Computed values

[r2SCAN shifted to the HSE06 gap] Bi2YO4Cl in P4/mmm, no. 123: refractive index n (λ → ∞) = 2.21, ion-clamped dielectric constant = 4.90, index of refraction at 589 nm = 2.30, long-wavelength birefringence = 0.086, birefringence Δn at 589 nm = 0.080, photon energy hν at the 1 per micron onset of direct absorption = 2.94 eV
[r2SCAN+U shifted to the HSE06 gap] Cr3P4O14 in P-1, no. 2: refractive index n (λ → ∞) = 1.74, ion-clamped dielectric constant = 3.04, index of refraction at 589 nm = 1.77, long-wavelength birefringence = 0.041, birefringence Δn at 589 nm = 0.038, V-number = 32
[r2SCAN shifted to the HSE06 gap] AlAgS2 in R-3m, no. 166: refractive index n (λ → ∞) = 2.49, ion-clamped dielectric constant = 6.20, index of refraction at 589 nm = 2.64, long-wavelength birefringence = 0.213, birefringence Δn at 589 nm = 0.226, V-number = 13; vs measured: AlAgS2 (chalcopyrite, I-42d): refractive index 2.3
[r2SCAN+rVV10 shifted to the HSE06 gap] Tb3LaK4Se8 in R-3m, no. 166: refractive index n (λ → ∞) = 2.28, ion-clamped dielectric constant = 5.20, index of refraction at 589 nm = 2.43, long-wavelength birefringence = 0.130, birefringence Δn at 589 nm = 0.179, photon energy hν at the 1 per micron onset of direct absorption = 3.30 eV
[r2SCAN+rVV10 shifted to the HSE06 gap] NaAsF4 in P21/c, no. 14: refractive index n (λ → ∞) = 1.51, ion-clamped dielectric constant = 2.27, index of refraction at 589 nm = 1.52, long-wavelength birefringence = 0.079, birefringence Δn at 589 nm = 0.085, V-number = 48
[r2SCAN shifted to the HSE06 gap] SnScF5 in Immm, no. 71: refractive index n (λ → ∞) = 1.62, ion-clamped dielectric constant = 2.63, index of refraction at 589 nm = 1.65, long-wavelength birefringence = 0.014, birefringence Δn at 589 nm = 0.013, V-number = 30
[r2SCAN+rVV10 shifted to the HSE06 gap] Bi2PdRb2 in Cmcm, no. 63: refractive index n (λ → ∞) = 3.46, ion-clamped dielectric constant = 12.0, index of refraction at 589 nm = 3.06, long-wavelength birefringence = 0.769, birefringence Δn at 589 nm = 0.737, photon energy hν at the 1 per micron onset of direct absorption = 1.06 eV
[r2SCAN+rVV10 shifted to the HSE06 gap] C20H14F4N4O2 in P-1, no. 2: refractive index n (λ → ∞) = 1.76, ion-clamped dielectric constant = 3.11, index of refraction at 589 nm = 1.80, long-wavelength birefringence = 0.277, birefringence Δn at 589 nm = 0.301, V-number = 27
[r2SCAN+rVV10 shifted to the HSE06 gap] NpCs3O2Cl4 in C2/c, no. 15: refractive index n (λ → ∞) = 1.63, ion-clamped dielectric constant = 2.66, index of refraction at 589 nm = 1.65, long-wavelength birefringence = 0.040, birefringence Δn at 589 nm = 0.040, V-number = 58
[r2SCAN shifted to the HSE06 gap] Y3CmZr4O14 in R-3m, no. 166: refractive index n (λ → ∞) = 2.01, ion-clamped dielectric constant = 4.04, index of refraction at 589 nm = 2.05, long-wavelength birefringence = 0.002, birefringence Δn at 589 nm = 0.002, V-number = 42
[r2SCAN+rVV10 shifted to the HSE06 gap] W2TeSe2S in P3m1, no. 156: refractive index n (λ → ∞) = 3.66, ion-clamped dielectric constant = 13.4, index of refraction at 589 nm = 4.28, long-wavelength birefringence = 0.788, birefringence Δn at 589 nm = 1.087, photon energy hν at the 1 per micron onset of direct absorption = 1.28 eV
[r2SCAN+rVV10 shifted to the HSE06 gap] Tl3Ge2Br7 in I4/mmm, no. 139: refractive index n (λ → ∞) = 2.62, ion-clamped dielectric constant = 6.88, index of refraction at 589 nm = 2.83, long-wavelength birefringence = 0.205, birefringence Δn at 589 nm = 0.063, photon energy hν at the 1 per micron onset of direct absorption = 1.30 eV